According to r2SCAN with HSE06 band edges, Ti on In's site in InAl3P4 in P-43m (an ordered alloy, with the pure elements as reservoirs) (remark: not checked against measurements) has a formation energy with the Fermi level at midgap of 0.07 eV and a favoured charge state with the Fermi energy at the middle of the band gap of 1 e.
According to r2SCAN with HSE06 band edges, a Sr_Ba center in tetragonal perovskite BaTiO3 (with the pure elements as reservoirs) (remark: the perfect host is probably unstable at 0 K; not checked against measurements) has a formation energy with the Fermi level at midgap of -0.13 eV and a favoured charge state with the Fermi energy at the middle of the band gap of 0.00 e.
At the r2SCAN+rVV10 with HSE06 band edges level, a Ti_i center in 2H-MoSe2 in P6_3/mmc (with the pure elements as reservoirs) (remark: a lower state may be missing; not checked against measurements) shows a formation energy with the Fermi level at midgap of 1.05 eV and a favoured charge state with the Fermi energy at the middle of the band gap of 2 e.
At the rev-vdW-DF2 with HSE06 band edges level, a Se_O center in ordered Hf0.5Zr0.5O2 in P2_1 (an ordered alloy, on the 2a site with 2 Zr + 1 Hf + 1 O neighbours at a mean 2.21 Å, with the pure elements as reservoirs) (remark: not checked against measurements) shows a formation energy with the Fermi level at midgap of 6.63 eV and a favoured charge state with the Fermi energy at the middle of the band gap of 0.00 e.
At the HSE06 level, a Pb_Al center in monoclinic ordered In0.125Al0.875N in Cm (an ordered alloy, on the 2a site with 4 N neighbours at a mean 1.91 Å, with the pure elements as reservoirs) (remark: not checked against measurements) shows a formation energy with the Fermi level at midgap of 5.83 eV, a favoured charge state with the Fermi energy at the middle of the band gap of 1 e, a defect formation energy of the +1 charge state for EF at the valence band edge of 3.56 eV, a defect formation energy of the 0 charge state for EF at the valence band edge of 6.58 eV and a defect formation energy of the -1 charge state for EF at the valence band edge of 9.80 eV.
According to rev-vdW-DF2 with HSE06 band edges, a Ti_Al center in cubic ordered AlSb0.75As0.25 in P-43m (an ordered alloy, with the pure elements as reservoirs) (remark: not checked against measurements) has a formation energy with the Fermi level at midgap of 1.12 eV and a favoured charge state with the Fermi energy at the middle of the band gap of 1 e.
At the r2SCAN with HSE06 band edges level, Cu on Al's site in YAG (Y3Al5O12) in Ia-3d (on the 16a site with 6 O neighbours at a mean 1.92 Å, with the pure elements as reservoirs) (remark: not checked against measurements) shows a formation energy with the Fermi level at midgap of 7.27 eV and a favoured charge state with the Fermi energy at the middle of the band gap of -1 e.
According to HSE06, a Cd_Al center in monoclinic ordered Sc0.125Al0.875N in Cm (an ordered alloy, on the 2a site with 4 N neighbours at a mean 1.91 Å, with the pure elements as reservoirs) (remark: not checked against measurements) has a formation energy with the Fermi level at midgap of 4.46 eV, a favoured charge state with the Fermi energy at the middle of the band gap of -1 e, a defect formation energy of the 0 charge state for EF at the valence band edge of 6.22 eV and a defect formation energy of the -1 charge state for EF at the valence band edge of 7.14 eV.
At the HSE06 level, a Li_Ge center in triclinic ordered GeSe0.25S0.75 in P-1 (an ordered alloy, on the 2i site with 3 S neighbours at a mean 2.44 Å, with the pure elements as reservoirs) (remark: not checked against measurements) shows a formation energy with the Fermi level at midgap of -1.98 eV, a favoured charge state with the Fermi energy at the middle of the band gap of -1 e and a defect formation energy of the -1 charge state for EF at the valence band edge of -1.16 eV.
According to rev-vdW-DF2 with HSE06 band edges, a B_Al center in luzonite-type Ga0.75Al0.25As (an ordered alloy, with the pure elements as reservoirs) (remark: not checked against measurements) has a formation energy with the Fermi level at midgap of 1.64 eV and a favoured charge state with the Fermi energy at the middle of the band gap of 0.00 e.
According to rev-vdW-DF2 with HSE06 band edges, a F_S center in cubic ordered ZnSe0.25S0.75 in P-43m (an ordered alloy, with the pure elements as reservoirs) (remark: not checked against measurements) has a formation energy with the Fermi level at midgap of -0.94 eV and a favoured charge state with the Fermi energy at the middle of the band gap of 1 e.
At the rev-vdW-DF2 with HSE06 band edges level, an iron-for-dysprosium substitution in cubic Dy₂O₃ in Ia-3 (8a site, 6-fold coordinated by O, average neighbour distance 2.28 Å, with elemental reservoirs) (remark: the guest's 4f shell is frozen; not checked against measurements) shows a formation energy with the Fermi level at midgap of 6.65 eV and a favoured charge state with the Fermi energy at the middle of the band gap of 0.00 e.
At the rev-vdW-DF2 with HSE06 band edges level, a Cr_Zr center in zircon-type ZrSiO4 (with the pure elements as reservoirs) (remark: not checked against measurements) shows a formation energy with the Fermi level at midgap of 6.56 eV and a favoured charge state with the Fermi energy at the middle of the band gap of -1 e.
At the rev-vdW-DF2 with HSE06 band edges level, a Ge_Al center in cubic ordered Ga0.75Al0.25P in P-43m (an ordered alloy, with the pure elements as reservoirs) (remark: not checked against measurements) shows a formation energy with the Fermi level at midgap of 1.53 eV and a favoured charge state with the Fermi energy at the middle of the band gap of 1 e.
According to r2SCAN with HSE06 band edges, Re on In's site in InAlP2 in P-4m2 (in the growth that favours it most, with chemical potentials relative to the elements of -0.13 eV for Re and -0.1 eV for In) (remark: not checked against measurements) has a formation energy with the Fermi level at midgap of 2.65 eV.
At the rev-vdW-DF2 with HSE06 band edges level, an Er_Si center in orthorhombic Si2CN4 in Aea2 (with the pure elements as reservoirs) (remark: not converged with the cell's size; the guest's 4f shell is frozen; not checked against measurements) shows a formation energy with the Fermi level at midgap of 0.09 eV and a favoured charge state with the Fermi energy at the middle of the band gap of -1 e.
According to rev-vdW-DF2 with HSE06 band edges, Ce on Ga's site in GaAl7N8 in Cm (an ordered alloy, with the pure elements as reservoirs) (remark: not checked against measurements) has a formation energy with the Fermi level at midgap of 1.18 eV and a favoured charge state with the Fermi energy at the middle of the band gap of 1 e.
At the r2SCAN with HSE06 band edges level, a Sc_Li center in ferroelectric LiTaO3 (with the pure elements as reservoirs) (remark: not checked against measurements) shows a formation energy with the Fermi level at midgap of -4.38 eV and a favoured charge state with the Fermi energy at the middle of the band gap of 2 e.
According to HSE06, a Ce_Mo center in molybdenite (MoS2) in P6_3/mmc (with the pure elements as reservoirs) (remark: a hybrid suits this metal reservoir poorly; not checked against measurements) has a formation energy with the Fermi level at midgap of 0.10 eV and a favoured charge state with the Fermi energy at the middle of the band gap of -1 e.
At the HSE06 level, a K_i center in B3 AlP (with the pure elements as reservoirs) (remark: a lower state may be missing; not checked against measurements) shows a formation energy with the Fermi level at midgap of 3.46 eV, a favoured charge state with the Fermi energy at the middle of the band gap of 1 e and a defect formation energy of the +1 charge state for EF at the valence band edge of 2.32 eV.
According to r2SCAN with HSE06 band edges, a Hf_Al center in rhombohedral LaAlO3 (with the pure elements as reservoirs) (remark: not checked against measurements) has a formation energy with the Fermi level at midgap of -0.63 eV and a favoured charge state with the Fermi energy at the middle of the band gap of 1 e.
According to r2SCAN with HSE06 band edges, a N_i center in C-type Sc2O3 (with the pure elements as reservoirs) (remark: a lower state may be missing; not checked against measurements) has a formation energy with the Fermi level at midgap of 4.31 eV and a favoured charge state with the Fermi energy at the middle of the band gap of -1 e.
According to rev-vdW-DF2 with HSE06 band edges, a F_Te center in CdTe (with the pure elements as reservoirs) (remark: not checked against measurements) has a formation energy with the Fermi level at midgap of -1.51 eV and a favoured charge state with the Fermi energy at the middle of the band gap of 1 e.